Ca2AlSn2 intermetallic (C2/m, No. 12) | DFT (r2SCAN) | ε_2^inter(3 eV) 17 | ε_2^inter(5 eV) 5.9
Ta2FePd intermetallic (P4/mmm, No. 123) | DFT (r2SCAN) | ε_2^inter(3 eV) 16 | ε_2^inter(5 eV) 12
NbCoB4 (P6/mmm) | DFT (r2SCAN) | ε_2^inter(3 eV) 16 | ε_2^inter(5 eV) 8.4
SrSb2 (Pnma) | r2SCAN+rVV10 | ε_2^inter(3 eV) 19 | ε_2^inter(5 eV) 6.6
InSn3Te4 (indium tin telluride) (P4/mmm, No. 123) | r2SCAN+rVV10 | ε_2^inter(3 eV) 16 | ε_2^inter(5 eV) 2.8
SrCaAu2P2 (strontium calcium gold phosphide) (P-3m1, No. 164) | DFT (r2SCAN) | ε_2^inter(0.5 eV) 11 | ε_2^inter(0.75 eV) 12 | ε_2^inter(1 eV) 7.2 | ε_2^inter(1.25 eV) 5.7 | ε_2^inter(1.5 eV) 5.0 | ε_2^inter(2 eV) 13
Ag2Al3 (P1) | DFT (r2SCAN) | ε_2^inter(0.5 eV) 172 | ε_2^inter(0.75 eV) 77 | ε_2^inter(1 eV) 57 | ε_2^inter(1.25 eV) 38 | ε_2^inter(1.5 eV) 27 | ε_2^inter(2 eV) 19
Y2ScMg8 (C2/m) | DFT (r2SCAN) | ε_2^inter(3 eV) 9.5 | ε_2^inter(5 eV) 3.4
ScZrAs (scandium zirconium arsenide) (P4/nmm, No. 129) | DFT (r2SCAN) | ε_2^inter(0.5 eV) 48 | ε_2^inter(0.75 eV) 28 | ε_2^inter(1 eV) 20 | ε_2^inter(1.25 eV) 19 | ε_2^inter(1.5 eV) 22 | ε_2^inter(2 eV) 11
ThSc3Ru4 intermetallic (R-3m, No. 166) | DFT (r2SCAN) | ε_2^inter(3 eV) 16 | ε_2^inter(5 eV) 14
TaRh4In3 intermetallic (P4/mmm, No. 123) | DFT (r2SCAN) | ε_2^inter(0.5 eV) 54 | ε_2^inter(0.75 eV) 46 | ε_2^inter(1 eV) 31 | ε_2^inter(1.25 eV) 21 | ε_2^inter(1.5 eV) 18 | ε_2^inter(2 eV) 18
Sc2Se (P-3m1) | DFT (r2SCAN) | ε_2^inter(0.5 eV) 40 | ε_2^inter(0.75 eV) 27 | ε_2^inter(1 eV) 24 | ε_2^inter(1.25 eV) 18 | ε_2^inter(1.5 eV) 12 | ε_2^inter(2 eV) 11
Mo6Ni6C (Fd-3m) | DFT (r2SCAN) | ε_2^inter(0.5 eV) 173 | ε_2^inter(0.75 eV) 106 | ε_2^inter(1 eV) 65 | ε_2^inter(1.25 eV) 53 | ε_2^inter(1.5 eV) 46 | ε_2^inter(2 eV) 31
Ce2VWN6 (cerium vanadium tungsten nitride) (P21/c, No. 14) | DFT (r2SCAN) | ε_2^inter(3 eV) 11 | ε_2^inter(5 eV) 7.5
ZrPtZn11 intermetallic (C2/m, No. 12) | DFT (r2SCAN) | ε_2^inter(0.5 eV) 79 | ε_2^inter(0.75 eV) 65 | ε_2^inter(1 eV) 44 | ε_2^inter(1.25 eV) 32 | ε_2^inter(1.5 eV) 24 | ε_2^inter(2 eV) 19
Mg6CuAu5 intermetallic (Cmmm, No. 65) | DFT (r2SCAN) | ε_2^inter(3 eV) 3.1 | ε_2^inter(5 eV) 2.8